Calculated properties

formula; case; method; remark; solute segregation energy, referenced to a substitutional site in bulk Mo (negative values favour segregation) [eV]
silver at the Σ19 (116)[1-10] symmetric tilt boundary of body-centered cubic Mo; lowest-energy interstitial site, one solute atom per 0.61 nm²; r2SCAN; this method missed its lab check; -0.80